DFT results

DFT-PBEsol predicts that carbon substituting for nitrogen (site 1 of 7) in Ta$_3$Nb$_4$N$_7$ [Amm2, No. 38] (14.3% C) has a density of states N(E) averaged over approximately E$_F$ ± 0.4 eV of 0.269 states/eV per atom. DFT-PBEsol gives the (010) MgNiIn surface [Pnma, No. 62] (6.4 Å film) a computed band-gap energy of 0.00 eV. DFT-PBEsol predicts that Ta$_3$W$_4$ [I4/mmm, No. 139] has a lowest zone-centre optic mode frequency (negative when imaginary) of 71.45 cm^-1. r²SCAN+SOC gives Hf$_4$MoGe$_3$ [I4/mcm, No. 140] a computed band-gap energy of 0.00 eV. r²SCAN+SOC predicts that cadmium substituting for aluminum in Sc$_3$RhAl$_3$Si$_2$ [P$\bar{6}$2m, No. 189] (1 in 9) has a density of states N(E) averaged over approximately E$_F$ ± 0.4 eV of 0.309 states/eV per atom. SCAN+rVV10 predicts that phosphorus substituting for arsenic in Rb$_2$KAs [P6$_3$/mmc, No. 194] (1 in 8) (remark: doubtful: it includes the strain energy of another functional's geometry) has a substitution energy of 0.39 eV. BEEF-vdW gives the (100) Pt$_4$Cu$_5$Al surface [P$\bar{1}$, No. 2] (8.4 Å film) a density of states N(E) averaged over approximately E$_F$ ± 0.2 eV of 0.367 states/eV per atom. DFT-PBEsol predicts that the (100) SrCaNb$_2$O$_6$ surface [I$\bar{4}$2m, No. 121] (11.2 Å film) has a WF of 2.71 eV. DFT-r2SCAN predicts that the (110) surface of Rh5Zn4Si [P4/mmm] (8.3 Å film) has a computed band-gap energy of 0.00 eV. MVS predicts that TiNbMnRu [P4mm, No. 99] (remark: doubtful) has a Fermi velocity averaged over the Fermi surface of 4.345 10⁵ m/s. HISS gives Rb$_2$PdF$_3$Br [Amm2, No. 38] (remark: doubtful) an electron effective mass m* of 1.42 m0. DFT-PBEsol predicts that MgNi$_2$P$_2$ [I4/mmm, No. 139] has a computed band-gap energy of 0.00 eV. DFT-r2SCAN gives arsenic substituting for sulfur in CuAlSTe [I2$_1$2$_1$2$_1$, No. 24] (1 in 8) a computed largest spacing between adjacent energy levels near the Fermi level of 1.112 eV and a computed gap between the highest occupied and lowest unoccupied levels of 0.000 eV. vdW-DF-C09 gives antimony substituting for germanium in La$_2$Rh$_3$Ge [P6$_3$/mmc, No. 194] (1 in 6) a density of states N(E) averaged over approximately E$_F$ ± 0.4 eV of 0.670 states/eV per atom. DFT-PBEsol gives CuHgSI [Pna2$_1$, No. 33] a computed largest spacing between adjacent energy levels near the Fermi level of 0.475 eV and a computed gap between the highest occupied and lowest unoccupied levels of 0.475 eV. HISS predicts that the (11-20) surface of InGaF6 [R-3] (7.8 Å film) (remark: doubtful: it includes the strain energy of another functional's geometry) has a surface energy of 0.79 J m-2. SevenNet-l3i5 (machine-learned potential) predicts that lanthanum substituting for neodymium in NdP [Fm$\bar{3}$m, No. 225] (1 in 16) has a substitution energy of -0.07 eV. MACE-MPA-0 (machine-learned potential) predicts that Y$_2$ScWHf$_3$N$_8$ [C2/m, No. 12] has a K$_0$ of 203 GPa. DFT-PBEsol gives the (10$\bar{1}$0) Mg$_3$Y$_3$PtSi$_2$ surface [P$\bar{6}$2m, No. 189] (6.2 Å film) a density of states N(E) averaged over approximately E$_F$ ± 0.2 eV of 0.482 states/eV per atom. DFT-r2SCAN predicts that chlorine substituting for sulfur (site 2 of 2) in BaHf$_4$S$_8$ [R$\bar{3}$m, No. 166] (1 in 16) has an a of 7.215 Å, a c-axis lattice parameter of 22.90 Å, an average nearest-neighbor distance at the 3-coordinate dopant site of 2.688 Å and a per-atom volume change ΔV/V$_0$ of -0.117 %. DFT-r2SCAN gives a neutral oxygen interstitial defect in La$_3$Co$_2$Sn$_7$ [P2/m, No. 10] (24-atom cell, from the pure elements) an E$_{form}$ of -3.66 eV. DFT (LDA) predicts that Zr$_5$NiZn$_4$ [P4/mmm, No. 123] has a density of states N(E) averaged over approximately E$_F$ ± 0.2 eV of 0.790 states/eV per atom. SevenNet-l3i5 (machine-learned potential) predicts that the (110) Pt$_3$AuZn$_4$ surface [P4/mmm, No. 123] (10.1 Å film) has a surface energy of 1.40 J m-2. DFT-HSE06 gives Y$_3$ZrRh$_4$ [P4/mmm, No. 123] a density of states N(E) averaged over approximately E$_F$ ± 0.4 eV of 0.434 states/eV per atom. DSH gives arsenic substituting for antimony in SrBeSbH [P3m1, No. 156] (1 in 9) a computed largest spacing between adjacent energy levels near the Fermi level of 2.114 eV and a computed gap between the highest occupied and lowest unoccupied levels of 2.114 eV. DFT-r2SCAN gives Zr$_3$MoRu$_2$Si$_3$ [Amm2, No. 38] a density of states N(E) averaged over approximately E$_F$ ± 0.2 eV of 0.323 states/eV per atom. r²SCAN+D4 gives selenium substituting for chlorine in Cs$_2$AgAuCl$_2$Br$_4$ [I4/mmm, No. 139] (1 in 8) (remark: doubtful) a substitution energy of 2.63 eV. DFT-HSE06 predicts that the (110) Y$_8$IrZn$_2$ surface [C2/m, No. 12] (9.6 Å film) has a WF of 3.08 eV. DFT-PBEsol gives iodine substituting for tellurium (site 1 of 2) in mitrofanovite Pt$_3$Te$_4$ [R$\bar{3}$m, No. 166] (1 in 16) a substitution energy of 0.40 eV. DFT-PBEsol predicts that the (110) surface of Pb3Sn2S3Se2 [I4mm] (8.9 Å film) has a computed minimum direct band gap of 0.545 eV. DFT-HSE06 gives the (110) Ag$_5$Ga$_4$ surface [I4/mmm, No. 139] (7.0 Å film) (remark: doubtful: it includes the strain energy of another functional's geometry) a surface energy of 0.51 J m-2. DFT-r2SCAN gives the (001) surface of BaAu2VSe4 [I222] (8.3 Å film) a maximum atom-resolved spin moment of 1.209 Bohr magnetons.